Computed values

Within r2SCAN+rVV10, the reaction W(CO)5* → W(CO)4* + CO* (further dissociation; following W(CO)6 → W(CO)5* + CO*; the grafted W is bonded to three Al of the surface) on bare Al(111) (1.10 nm² cell) is found to have a TS bond length of the W–C bond that is cleaved of 2.80 Å and a lower bound on the size of the imaginary frequency along the reaction coordinate at the TS of 100 cm⁻¹.